DFT results

Crystal, Space group, Functional, Result
gold phosphide (AuP2), "C2/c, No. 15", r²SCAN, plasma frequency 4.23 eV; rms Fermi velocity 5.83 ×10⁵ m/s; resistivity times mean free path 17.0 ×10⁻¹⁶ Ω m²; lowest plasma frequency 3.22 eV; highest plasma frequency 5.49 eV; resistivity times mean free path along best axis 10.4 ×10⁻¹⁶ Ω m²
C12H24CaCl2N6O7, "C2, No. 5", r2SCAN+rVV10, electron density of states mass 8.6 m_e; effective density of conduction states at 300 K 6.3e+20 per cm³; distance to the next conduction band 0.00 eV; hole mass 4.2 m_e; hole density of states mass 11 m_e; effective density of valence states at 300 K 8.8e+20 per cm³
Mg5ZnCl12, C2/m, r2SCAN+rVV10, mean electron effective mass 1.10 electron masses
Mg11Au4In9, Cmmm, r²SCAN, "electrons per atom (filled shells, Au 5d) 9.7; band centre from the Fermi level (filled shells, Au 5d) -5.34 eV; electrons per atom (filled shells, In 5s) 1.5; band centre from the Fermi level (filled shells, In 5s) -5.54 eV; electrons per atom (filled shells, In 5p) 2.8; band centre from the Fermi level (filled shells, In 5p) -3.07 eV"
La-Co-Ga compound La2CoGa, "Cmcm, No. 63", r²SCAN, interband ε2 (0.5 eV) 88; interband ε2 (0.75 eV) 64; interband ε2 (1 eV) 49; interband ε2 (1.25 eV) 37; interband ε2 (1.5 eV) 25; interband ε2 (2 eV) 19
cesium indium plutonium iodide (CsIn2PuI6), "P1, No. 1", HSE, calculated least direct gap 1.89 eV
L21 Ni2NbGa, -, r²SCAN, elastic constant (C11) 227 GPa; elastic constant (C12) 191 GPa; elastic constant (C44) 93.3 GPa
magnesium titanium niobium nitride (Mg2TiNbN4), "P2/m, No. 10", r²SCAN, bulk modulus 221 GPa
lutetium iron oxide (Lu2Fe2O7), "Fd-3m, No. 227", r2SCAN+U, mean Bader charge (Lu) 2.24 e; mean Bader charge (Fe) 2.00 e; mean Bader charge (O) -1.21 e
lutetium cobalt boride (Lu2CoB6), "Pbam, No. 55", r²SCAN, "electrons per atom (filled shells, B 2p) 2.5; band centre from the Fermi level (filled shells, B 2p) -4.38 eV"
Sr2TeBrCl, "C2/m, No. 12", r2SCAN+rVV10, distance to the next valence band 0.08 eV
barium gold tin selenide (BaAu2SnSe4), "C2221, No. 20", r2SCAN+rVV10, "electrons per atom (filled shells, Sn 5p) 2.0; electrons per atom (filled shells, Se 4p) 4.7; band centre from the valence band top (filled shells, Se 4p) -2.97 eV"